Calculated properties

Task: estimate the r2SCAN on HSE06 geometries result for the Nb_{Hf}–Ca_{Hf} center in monoclinic hafnium(IV) oxide in P2₁/c, no. 14 (charge -2, spin 1/2, about C1 symmetry, nucleus: Nb with 7 O at 1.95 to 2.27 Å, part of the defect and with the most spin) (remark: transition-metal guests' couplings missed their lab check; the orbital term is left out, and may be large; in a test radical the isotropic part was over 25% off the all-electron value).
Answer: axial part (A∥ − A_iso)/2 of the niobium-93 hyperfine tensor -89.7 MHz